First-principles data

crystal & symmetry & theory & remark & result \\
\hline
Ba2Bi3Sb2 & C2/m & r2SCAN+rVV10 & - & mean Bader charge on barium atoms 1.29 e; mean Bader charge on bismuth atoms -0.37 e; mean Bader charge on antimony atoms -0.74 e \\
rock salt thulium phosphide & - & HSE06 & 4f levels left out & theoretical energy band gap 0.00 eV \\
Sr$_2$PdPt$_3$As$_4$ & No. 115 & r2SCAN & - & Re ε$_r$ at 633 nm wavelength -6.2; Im(ε) at 633 nm 9.5 \\
Tb$_2$NiAs$_2$ & No. 194 & r2SCAN & - & DOS-weighted average of E − E$_F$ over occupied As 4p states -3.14 eV \\